Relaxed structures from a DFT study of interstitial Zn in InAl7N8 (Cm)

They can include metastable forms and reference structures, such as a clean host or a free molecule. Learned potentials proposed many of the starting structures, and made any amorphous part.

A periodic cell (Al28In4N32Zn, charge -2), relaxed in r2SCAN with forces of up to 0.16 eV/Å left:
65
Lattice="-5.0701 6.3149 5.4776 5.0701 6.3149 -5.4776 -5.1002 6.3149 -5.4806" pbc="T T T"
Al -0.082 11.001 -8.226
N -0.715 9.448 -7.384
Al -2.474 12.592 -7.306
N -0.565 12.618 -7.308
Al -2.628 9.444 -7.249
Zn -4.11 15.732 -5.604
N -2.797 6.32 -5.466
Al -0.079 6.358 -5.461
N 1.824 6.37 -5.508
Al -5.098 9.449 -5.452
In 0.077 9.441 -5.45
N 2.178 9.448 -5.482
Al -0.086 12.532 -5.457
N -2.766 12.553 -5.471
In -4.963 13.013 -5.487
In -4.975 18.524 -5.479
N -3.147 9.442 -5.41
Al 2.622 7.829 -4.594
N -5.668 7.861 -4.598
N -5.666 11.042 -4.599
Al -2.384 14.134 -4.551
Al -2.506 7.88 -4.525
Al -2.499 11.002 -4.525
N -0.636 7.794 -4.435
N -0.628 11.087 -4.434
N -6.249 14.161 -4.222
N -6.255 17.389 -4.22
Al -5.053 7.811 -2.85
Al -5.053 11.084 -2.851
N -3.175 4.687 -2.768
N -3.186 7.837 -2.752
N 1.969 7.854 -2.761
N -3.185 11.055 -2.754
N -3.177 14.204 -2.767
Al -0.019 7.876 -2.674
Al -0.018 11.01 -2.678
Al -5.154 14.208 -2.748
Al -0.063 4.749 -2.589
N 1.788 4.728 -2.54
N -5.586 9.448 -2.184
Al -7.436 9.445 -2.011
Al -2.518 3.131 -1.852
N -0.757 6.32 -1.916
Al -2.629 9.446 -1.939
N -0.779 9.446 -1.927
N -0.75 12.566 -1.915
N -0.632 3.131 -1.804
Al -2.62 6.285 -1.822
Al -7.55 12.609 -1.825
N -5.643 12.592 -1.829
Al -2.617 12.607 -1.826
N -7.322 9.447 -0.099
In -5.161 9.442 -0.096
N -3.247 6.213 -0.024
N -2.998 9.451 0
Al -1.11 9.462 0.293
Al -2.448 4.751 0.885
Al -7.454 11.06 0.93
N -5.514 7.705 1.076
Al -2.942 7.73 1.068
N -5.506 11.185 1.072
Al -2.954 11.169 1.068
N -3.103 4.719 2.722
Al -5.132 7.827 2.887
N -3.282 7.843 2.938

A periodic cell (Al28In4N32Zn, charge -1, atomic moments summing to 0.5 μB), relaxed in r2SCAN with forces of up to 0.15 eV/Å left:
65
Lattice="-5.0701 6.3149 5.4776 5.0701 6.3149 -5.4776 -5.1002 6.3149 -5.4806" pbc="T T T"
Al -0.078 11.002 -8.218
N -0.718 9.446 -7.4
Al -2.621 9.446 -7.26
Al -2.493 12.609 -7.297
N -0.583 12.615 -7.295
Zn -4.073 15.753 -5.573
Al -0.043 6.355 -5.464
N 1.852 6.367 -5.502
In 0.047 9.444 -5.458
N 2.15 9.446 -5.487
Al -0.044 12.536 -5.464
N -2.866 12.6 -5.46
In -5.016 12.876 -5.465
In -5.018 18.648 -5.464
Al -5.107 9.447 -5.45
N -3.157 9.446 -5.422
N -5.697 7.892 -4.568
Al 2.596 7.851 -4.577
N -5.697 11.002 -4.569
N -0.658 7.781 -4.458
Al -2.528 7.873 -4.532
Al -2.528 11.017 -4.533
N -0.657 11.109 -4.459
Al -2.344 14.131 -4.517
N -6.176 14.151 -4.267
N -6.174 17.369 -4.27
N -3.177 4.689 -2.77
Al -5.064 7.817 -2.827
N -3.195 7.83 -2.755
Al -5.063 11.075 -2.827
N -3.194 11.062 -2.755
N -3.177 14.203 -2.769
Al -0.037 7.882 -2.7
N 1.944 7.866 -2.743
Al -0.037 11.01 -2.701
Al -5.149 14.205 -2.74
Al -0.039 4.748 -2.601
N 1.818 4.734 -2.564
N -5.591 9.446 -2.151
Al -7.442 9.447 -1.993
Al -2.644 9.446 -1.952
Al -2.519 3.132 -1.85
N -0.739 6.324 -1.92
N -0.793 9.446 -1.939
N -0.738 12.567 -1.92
N -0.624 3.131 -1.808
Al -2.612 6.283 -1.83
Al -7.563 12.597 -1.819
N -5.654 12.591 -1.817
Al -2.611 12.609 -1.83
N -7.316 9.447 -0.063
In -5.142 9.446 -0.077
N -3.219 6.21 -0.024
N -2.975 9.446 0.004
N -7.941 12.605 0.017
Al -1.08 9.445 0.224
Al -2.474 4.727 0.9
Al -7.416 11.075 0.959
N -5.502 7.695 1.071
Al -2.888 7.727 1.057
N -5.503 11.197 1.071
Al -2.887 11.165 1.056
N -3.126 4.712 2.734
Al -5.108 7.829 2.877
N -3.252 7.842 2.916

A periodic cell (Al28In4N32Zn, charge +1, atomic moments summing to 0.7 μB), relaxed in r2SCAN with forces of up to 0.18 eV/Å left:
65
Lattice="-5.0701 6.3149 5.4776 5.0701 6.3149 -5.4776 -5.1002 6.3149 -5.4806" pbc="T T T"
Al -0.123 11.043 -8.174
N -0.74 9.45 -7.407
Al -2.627 9.449 -7.268
Al -2.518 12.63 -7.289
N -0.602 12.624 -7.275
Al 0 6.358 -5.453
N 1.897 6.362 -5.485
In 0.012 9.449 -5.46
N 2.117 9.449 -5.475
Al 0.002 12.54 -5.453
N -2.951 12.614 -5.461
In -5.072 12.664 -5.469
In -5.07 18.865 -5.47
Al -5.12 9.449 -5.432
N -3.176 9.449 -5.433
N -0.677 7.774 -4.456
Al -2.548 7.877 -4.535
Al 2.557 7.884 -4.526
N -5.742 7.959 -4.492
N -5.742 10.939 -4.492
Al -2.548 11.02 -4.536
N -0.677 11.124 -4.456
Al -2.288 14.073 -4.533
N -5.968 14.197 -4.403
N -5.97 17.335 -4.402
Zn -4.036 15.762 -4.297
N -3.184 4.67 -2.782
Al -5.095 7.864 -2.759
Al -5.096 11.035 -2.76
N -3.186 14.229 -2.784
N -3.204 7.849 -2.742
Al -0.034 7.867 -2.708
N 1.899 7.872 -2.704
N -3.204 11.049 -2.742
Al -0.034 11.031 -2.708
Al -5.196 14.171 -2.696
Al 0.009 4.743 -2.646
N 1.886 4.743 -2.629
N -5.703 9.449 -2.035
N -0.728 6.303 -1.938
Al -2.623 9.449 -1.945
N -0.707 9.45 -1.852
N -0.728 12.596 -1.939
Al -2.481 3.134 -1.808
N -0.584 3.134 -1.809
Al -2.608 6.286 -1.831
Al -7.597 9.448 -1.85
Al -7.589 12.583 -1.811
N -5.673 12.589 -1.797
Al -2.609 12.613 -1.833
N -3.172 6.22 -0.007
N -7.575 9.448 0.039
In -5.128 9.447 -0.034
N -2.9 9.449 -0.002
Al -0.927 9.452 0.021
N -8.021 12.598 0.017
Al -7.361 11.138 0.946
Al -2.513 4.698 0.953
N -5.514 7.7 1.046
Al -2.736 7.762 1.014
Al -2.736 11.136 1.014
N -5.515 11.197 1.047
N -3.171 4.711 2.775
Al -5.06 7.84 2.831
N -3.183 7.841 2.848

A periodic cell (Al56In8N64Zn, charge -1, atomic moments summing to 0.5 μB), relaxed in r2SCAN:
129
Lattice="-10.1702 -6.3149 -0.003 10.1702 -6.3149 0.003 0.0301 -6.3149 10.9582" pbc="T T T"
N -2.919 -9.473 0.007
Al -0.015 -9.472 0.034
N 1.96 -9.473 0.019
Al -5.12 -6.323 0.003
Al 5.051 -6.307 0.006
In 0.067 -6.087 0.033
N -2.981 -3.158 0.012
In 0.066 -0.226 0.034
Al -1.061 -3.158 0.207
Al -2.493 -11.059 0.933
Al -7.464 -7.851 0.943
Al -2.493 -7.885 0.932
Al 2.708 -4.781 0.947
N -0.601 -11.003 0.966
Al 2.557 -11.044 0.951
N -0.601 -7.94 0.966
Al 2.557 -7.902 0.951
N 4.466 -7.787 1.025
N -5.704 -4.843 1.022
Al 7.352 -7.76 1.065
N -5.602 -7.728 1.058
Al -2.819 -4.87 1.062
N 4.569 -4.901 1.061
N -1.033 -4.759 1.221
N -1.032 -1.556 1.22
Al 0 -11.054 2.727
N -8.272 -7.919 2.716
Al 0 -7.892 2.727
N 1.898 -4.712 2.719
Al -5.029 -11.079 2.774
N -3.117 -11.077 2.772
Al 4.996 -11.069 2.812
N 1.922 -11.039 2.758
Al -5.029 -7.865 2.774
N -3.117 -7.868 2.772
N 1.922 -7.906 2.758
Al 4.997 -7.876 2.812
Al 10.123 -7.921 2.768
Al -0.048 -4.71 2.766
N 6.871 -7.867 2.883
N -3.3 -4.763 2.88
N -0.669 -9.473 3.497
N -5.822 -6.343 3.536
N 4.348 -6.287 3.539
Al 2.469 -12.65 3.645
Al -7.567 -9.473 3.616
Al -2.551 -9.472 3.647
Al 2.469 -6.295 3.646
N -0.731 -3.158 3.566
Al -2.465 -12.636 3.671
N -0.547 -12.627 3.696
N -5.631 -9.472 3.653
Al 2.56 -9.473 3.663
N 4.458 -9.472 3.694
Al 7.539 -9.473 3.686
Al -2.465 -6.309 3.671
N -0.547 -6.318 3.697
In -5.042 -12.621 5.462
N -2.934 -12.625 5.494
Al 0.01 -12.624 5.529
N 1.95 -12.634 5.5
In -10.135 -9.473 5.494
N -8.028 -9.473 5.454
Al -5.083 -9.472 5.501
N -3.121 -9.472 5.502
In 0.014 -9.473 5.475
N 2.125 -9.473 5.49
Al 5.08 -9.473 5.526
N 7.034 -9.473 5.539
In -5.043 -6.324 5.461
N -2.934 -6.32 5.494
Al 0.01 -6.321 5.529
N 1.95 -6.311 5.501
Al -2.486 -14.201 6.435
Al 2.562 -14.213 6.417
Al -2.5 -11.055 6.436
Al 2.573 -11.057 6.416
Al 7.684 -11.059 6.438
Al -7.608 -11.047 6.414
Al -2.5 -7.889 6.436
Al 2.573 -7.888 6.415
N -0.616 -14.089 6.506
N -0.624 -11.167 6.5
N 4.454 -10.955 6.476
N -5.735 -10.934 6.468
N -5.736 -8.01 6.468
N 4.454 -7.99 6.476
N -0.624 -7.777 6.5
N -0.616 -4.856 6.507
Al -4.984 -14.196 8.186
N -3.091 -14.205 8.23
N 1.935 -14.184 8.231
Al 5.062 -14.207 8.208
N -8.235 -11.075 8.227
Al -5.108 -11.053 8.205
N -3.218 -11.068 8.212
Al 5.186 -11.065 8.189
N 7.079 -11.056 8.234
N 1.959 -11.037 8.23
N -3.218 -7.878 8.212
N 1.959 -7.908 8.229
Al 0.015 -14.171 8.261
Al 0.001 -11.028 8.267
Al 0.001 -7.917 8.267
Al 0.015 -4.774 8.261
N 4.635 -9.473 8.88
N -0.669 -12.607 9.03
N -5.777 -9.473 8.973
Al -2.618 -9.473 9.01
N -0.786 -9.472 9
Al 2.786 -9.472 8.992
N -0.669 -6.338 9.03
Al -2.453 -15.788 9.132
N -0.527 -15.787 9.136
Al 2.492 -15.787 9.118
Al -7.553 -12.644 9.115
N -5.639 -12.641 9.112
Al -2.551 -12.618 9.133
Al 2.618 -12.616 9.118
N 4.531 -12.618 9.115
Al 7.619 -12.642 9.136
Zn 1.056 -9.48 10.831
In -5.034 -15.787 10.947
In 5.062 -15.787 10.933
N -3.182 -12.667 10.942
N 6.989 -12.593 10.945
N 2.874 -9.473 10.89
N 2.237 -12.658 10.955
N -7.935 -12.604 10.952

A periodic cell (Al28In4N32Zn, charge -1, net moment 1 μB), relaxed in HSE06 with forces of up to 0.33 eV/Å left:
65
Lattice="-5.0701 6.3149 5.4776 5.0701 6.3149 -5.4776 -5.1002 6.3149 -5.4806" pbc="T T T"
Al -0.077 10.999 -8.224
N -0.714 9.446 -7.399
Al -2.618 9.446 -7.263
Al -2.492 12.617 -7.295
N -0.583 12.609 -7.296
Zn -4.07 15.754 -5.576
Al -0.043 6.354 -5.462
N 1.854 6.364 -5.498
In 0.044 9.446 -5.458
N 2.146 9.446 -5.486
Al -0.044 12.537 -5.463
N -2.883 12.602 -5.46
In -5.026 12.864 -5.462
In -5.027 18.66 -5.462
Al -5.109 9.446 -5.445
N -3.157 9.446 -5.426
N -5.695 7.887 -4.572
Al 2.598 7.853 -4.576
N -5.695 11.006 -4.573
N -0.654 7.782 -4.456
Al -2.526 7.872 -4.535
Al -2.525 11.019 -4.535
N -0.653 11.11 -4.455
Al -2.339 14.127 -4.515
N -6.167 14.149 -4.278
N -6.164 17.373 -4.279
N -3.174 4.687 -2.768
Al -5.067 7.814 -2.829
N -3.197 7.825 -2.758
Al -5.068 11.078 -2.829
N -3.198 11.066 -2.758
N -3.174 14.204 -2.769
Al -0.041 7.885 -2.693
N 1.943 7.871 -2.744
Al -0.041 11.006 -2.693
Al -5.148 14.207 -2.746
N 1.821 4.739 -2.563
Al -0.039 4.75 -2.607
N -5.575 9.446 -2.142
Al -7.427 9.446 -1.996
Al -2.655 9.446 -1.957
N -0.735 6.323 -1.911
N -0.806 9.446 -1.938
N -0.735 12.568 -1.911
Al -2.515 3.13 -1.85
N -0.618 3.131 -1.805
Al -2.611 6.28 -1.829
Al -7.563 12.591 -1.817
N -5.653 12.598 -1.816
Al -2.611 12.612 -1.829
N -7.321 9.446 -0.06
In -5.146 9.446 -0.068
N -3.217 6.212 -0.021
N -2.994 9.446 -0.001
N -7.955 12.602 0.018
Al -1.096 9.446 0.215
Al -2.472 4.725 0.902
Al -7.41 11.077 0.963
N -5.501 7.698 1.067
Al -2.878 7.731 1.057
N -5.501 11.193 1.067
Al -2.876 11.161 1.057
N -3.127 4.706 2.734
Al -5.109 7.827 2.872
N -3.25 7.839 2.915

A periodic cell (Al28In4N32Zn, charge -2), relaxed in HSE06:
65
Lattice="-5.0701 6.3149 5.4776 5.0701 6.3149 -5.4776 -5.1002 6.3149 -5.4806" pbc="T T T"
Al -0.084 10.999 -8.223
N -0.713 9.448 -7.376
Al -2.627 9.444 -7.253
Al -2.478 12.598 -7.303
N -0.567 12.614 -7.305
Zn -4.107 15.737 -5.625
N -2.815 6.32 -5.466
Al -0.074 6.356 -5.456
N 1.83 6.368 -5.505
N 2.173 9.447 -5.483
Al -0.08 12.534 -5.454
N -2.786 12.554 -5.471
In -4.964 13.009 -5.488
In -4.976 18.53 -5.48
Al -5.101 9.45 -5.447
N -3.147 9.442 -5.414
In 0.075 9.442 -5.445
Al 2.628 7.833 -4.594
N -5.663 7.854 -4.604
N -5.663 11.049 -4.606
Al -2.383 14.13 -4.551
Al -2.505 7.878 -4.527
Al -2.498 11.004 -4.527
N -0.632 7.794 -4.434
N -0.624 11.089 -4.432
N -6.238 14.16 -4.227
N -6.243 17.39 -4.225
Al -5.056 7.809 -2.855
Al -5.056 11.087 -2.856
N -3.177 4.685 -2.766
N -3.189 7.833 -2.755
N 1.971 7.859 -2.764
N -3.188 11.059 -2.757
N -3.178 14.204 -2.767
Al -0.022 7.881 -2.669
Al -0.02 11.005 -2.672
Al -5.157 14.21 -2.745
Al -0.067 4.752 -2.593
N 1.786 4.73 -2.543
N -5.57 9.448 -2.173
Al -7.42 9.445 -2.015
Al -2.519 3.13 -1.852
N -0.753 6.323 -1.907
Al -2.643 9.446 -1.943
N -0.796 9.446 -1.931
N -0.748 12.562 -1.904
N -0.63 3.129 -1.802
Al -2.619 6.282 -1.826
Al -7.554 12.603 -1.822
N -5.644 12.594 -1.825
Al -2.617 12.609 -1.829
N -7.326 9.445 -0.096
In -5.162 9.444 -0.085
N -3.241 6.214 -0.023
N -3.007 9.451 0.002
Al -1.117 9.461 0.289
Al -2.443 4.747 0.885
Al -7.455 11.064 0.931
N -5.513 7.708 1.072
Al -2.929 7.729 1.07
N -5.51 11.183 1.069
Al -2.939 11.17 1.07
N -3.101 4.715 2.719
Al -5.135 7.822 2.885
N -3.283 7.841 2.935

A periodic cell (Al28In4N32Zn, charge -1, net moment 1 μB), relaxed in DD-RSH-CAM with forces of up to 0.15 eV/Å left:
65
Lattice="-5.0701 6.3149 5.4776 5.0701 6.3149 -5.4776 -5.1002 6.3149 -5.4806" pbc="T T T"
Al -0.083 10.996 -8.223
N -0.722 9.446 -7.399
Al -2.625 9.446 -7.261
Al -2.494 12.615 -7.29
N -0.584 12.608 -7.294
Zn -4.069 15.755 -5.602
N -2.885 6.29 -5.457
Al -0.038 6.354 -5.458
N 1.856 6.364 -5.497
In 0.039 9.446 -5.459
N 2.143 9.446 -5.489
Al -0.038 12.537 -5.459
N -2.882 12.6 -5.458
In -5.031 12.853 -5.464
In -5.032 18.671 -5.464
Al -5.111 9.446 -5.445
N -3.158 9.445 -5.422
N -5.701 7.894 -4.564
Al 2.593 7.857 -4.576
N -5.701 10.999 -4.564
N -0.651 7.78 -4.455
Al -2.521 7.87 -4.534
Al -2.52 11.021 -4.534
N -0.65 11.112 -4.455
Al -2.338 14.124 -4.515
N -6.162 14.158 -4.281
N -6.161 17.364 -4.282
N -3.175 4.686 -2.768
Al -5.065 7.817 -2.825
N -3.199 7.825 -2.76
Al -5.065 11.074 -2.825
N -3.199 11.067 -2.76
N -3.175 14.205 -2.768
Al -0.044 7.884 -2.692
N 1.95 7.873 -2.741
Al -0.044 11.007 -2.692
Al -5.154 14.21 -2.745
N 1.818 4.739 -2.567
Al -0.039 4.753 -2.613
N -5.57 9.446 -2.135
Al -7.416 9.446 -1.993
Al -2.66 9.446 -1.961
Al -2.515 3.131 -1.85
N -0.739 6.321 -1.916
N -0.818 9.446 -1.946
N -0.739 12.57 -1.916
N -0.617 3.131 -1.808
Al -2.613 6.279 -1.833
Al -7.565 12.591 -1.812
N -5.655 12.598 -1.815
Al -2.613 12.612 -1.833
N -7.313 9.445 -0.055
In -5.143 9.446 -0.057
N -3.214 6.212 -0.02
N -2.979 9.446 0.005
Al -1.091 9.446 0.208
Al -2.477 4.72 0.901
Al -7.409 11.081 0.962
N -5.507 7.693 1.066
Al -2.865 7.724 1.061
N -5.508 11.199 1.066
Al -2.864 11.168 1.061
N -3.12 4.704 2.736
Al -5.109 7.824 2.865
N -3.252 7.837 2.911

A periodic cell (Al28In4N32Zn, charge -2), relaxed in DD-RSH-CAM with forces of up to 0.12 eV/Å left:
65
Lattice="-5.0701 6.3149 5.4776 5.0701 6.3149 -5.4776 -5.1002 6.3149 -5.4806" pbc="T T T"
Al -0.089 10.997 -8.222
N -0.718 9.448 -7.379
Al -2.631 9.445 -7.254
Al -2.478 12.599 -7.299
N -0.567 12.613 -7.304
Zn -4.108 15.736 -5.653
N -2.816 6.322 -5.464
Al -0.07 6.356 -5.454
N 1.832 6.368 -5.503
N 2.172 9.447 -5.486
Al -0.075 12.534 -5.452
N -2.786 12.551 -5.469
In -4.972 12.993 -5.486
In -4.983 18.544 -5.479
Al -5.101 9.45 -5.445
N -3.146 9.442 -5.414
In 0.071 9.442 -5.445
Al 2.626 7.838 -4.593
N -5.667 7.86 -4.597
N -5.667 11.042 -4.598
Al -2.38 14.126 -4.552
Al -2.501 7.877 -4.527
Al -2.494 11.006 -4.528
N -0.63 7.791 -4.434
N -0.622 11.093 -4.431
N -6.235 14.169 -4.23
N -6.241 17.384 -4.226
Al -5.055 7.812 -2.851
Al -5.054 11.083 -2.853
N -3.177 4.685 -2.765
N -3.19 7.832 -2.757
N 1.974 7.862 -2.762
N -3.189 11.059 -2.759
N -3.177 14.204 -2.766
Al -0.027 7.878 -2.669
Al -0.025 11.007 -2.672
Al -5.162 14.212 -2.745
Al -0.066 4.753 -2.598
N 1.785 4.733 -2.545
N -5.564 9.448 -2.167
Al -7.408 9.445 -2.013
Al -2.516 3.13 -1.852
N -0.756 6.319 -1.911
Al -2.644 9.446 -1.946
N -0.802 9.445 -1.937
N -0.75 12.565 -1.908
N -0.627 3.129 -1.803
Al -2.619 6.281 -1.827
Al -7.554 12.602 -1.818
N -5.645 12.596 -1.824
Al -2.617 12.609 -1.83
N -7.323 9.445 -0.091
In -5.165 9.444 -0.076
N -3.238 6.214 -0.021
N -3.004 9.452 0.002
Al -1.126 9.463 0.291
Al -2.445 4.743 0.886
Al -7.452 11.067 0.93
N -5.514 7.704 1.071
Al -2.92 7.726 1.072
N -5.512 11.187 1.068
Al -2.93 11.174 1.073
N -3.099 4.712 2.721
Al -5.133 7.821 2.879
N -3.283 7.839 2.933
